Simulation summary

When interstitial oxygen in amorphous InGaZnO₄ quenched at 3 K/ps (at a site where it rests at charge 0 as a peroxide ion, with O bonded to Zn at 1.97 Å, Ga at 2.11 Å, In at 2.29 Å, and O bonded to Zn at 2.08 Å, Zn at 2.14 Å) is calculated with HSE06 (relaxed in HSE06) (remark: a learned potential made the glass; not checked against measurements, and a related check on crystals missed; the RPA puts such levels lower in energy; one site in one model; includes a lasting rearrangement of the glass), the E_c − ε(0/2-) is 1.06 eV.
When MoO2Cl2 adsorbed on a full inhibitor layer of pivalic acid (bound by tBuCOOH + OH* → C5H9O2* + H2O; 2.8 per nm²), less one molecule per cell, on non-crystalline SiO₂ with 4.1 surface OH groups per square nanometer (1.45 nm² supercell) is calculated with transition-state theory on ωB97M-V//r²SCAN+rVV10 (remark: not checked against measurements; one patch of a glass that a learned potential made; the slab has a lower form; with estimated vibrations), the log10(k_des/s⁻¹) for molecular desorption at 250 °C is 11.4 and the log10(k_des/s⁻¹) for molecular desorption at 400 °C is 12.9.